Calculations on the (100) surface of AcCu2Zn9 (space group I41/amd) with DFT-r2SCAN yield a surface formation energy of 1.32 J m⁻².
Calculations on D03 AlFe3 (210) with DFT-r2SCAN yield a surface formation energy of 2.20 J m⁻².
Calculations on Al2CaN6Si2Sr (001) (space group P1) with DFT-r2SCAN yield a surface formation energy of 1.52 J m⁻².
With DFT-r2SCAN, we obtain for Al5IrSc (100) (space group P4/mmm) a surface formation energy of 1.66 J m⁻².
Calculations on FeIr2Th (210) (space group P4/mmm) with DFT-r2SCAN yield a surface formation energy of 1.41 J m⁻².
Calculations on the (111) surface of Cu2ZnIn2S5 (space group C2221) with r2SCAN+rVV10 (remark: may be polar) yield a surface formation energy of 0.74 J m⁻².
Calculations on L12 Ir3Ti (111) with DFT-r2SCAN yield a surface formation energy of 2.72 J m⁻².
With DFT-r2SCAN, we obtain for the (111) surface of ZrTa3B4 (space group Pmm2) a surface formation energy of 3.11 J m⁻².
Calculations on double perovskite Ca3O6W (010) with DFT-r2SCAN yield a surface formation energy of 1.13 J m⁻².
With r2SCAN+rVV10, we obtain for Cl7K3Mg2 (101) (space group I4/mmm) a surface formation energy of 0.32 J m⁻².
With DFT-r2SCAN, we obtain for CrNdO4 (310) (space group I4_1/amd) a surface formation energy of 0.68 J m⁻².
Calculations on OTi6 (11-21) (space group P-31m) with DFT-r2SCAN yield a surface formation energy of 2.25 J m⁻².
Calculations on the (401) surface of Sc5HfC4 (space group C2/m) with r2SCAN+rVV10 yield a surface formation energy of 1.71 J m⁻².
With DFT-r2SCAN, we obtain for Cu3IrLa2 (110) (space group Fmmm) a surface formation energy of 1.02 J m⁻².
Calculations on hexagonal Laves phase Be2Fe (10-12) with DFT-r2SCAN yield a surface formation energy of 3.04 J m⁻².
With DFT-r2SCAN, we obtain for O4SeV (101) (space group P2_1/c) a surface formation energy of 0.26 J m⁻².
With DFT-r2SCAN, we obtain for CaO6Sb2 (101) (space group P4_2/mnm) a surface formation energy of 1.20 J m⁻².
Calculations on FeK2NaO3 (110) (space group C2/m) with DFT-r2SCAN yield a surface formation energy of 0.45 J m⁻².
Calculations on BLaNi3 (012) (space group Imma) (no spin) with r2SCAN+rVV10 yield a surface formation energy of 1.90 J m⁻².
Calculations on NTi3Zr (100) (space group Pm-3m) with DFT-r2SCAN yield a surface formation energy of 1.67 J m⁻².
With r2SCAN+U+rVV10, we obtain for Cu2O5V (001) (space group P2_1/c) a surface formation energy of 0.68 J m⁻².
With r2SCAN+U+rVV10, we obtain for GaMoO4 (20-1) (space group C2/m) a surface formation energy of 0.98 J m⁻².
Calculations on the (11-22) surface of YGa2 (space group P6/mmm) with DFT-r2SCAN yield a surface formation energy of 1.25 J m⁻².
Calculations on L21 AlCo2Mn (110) with DFT-r2SCAN yield a surface formation energy of 2.36 J m⁻².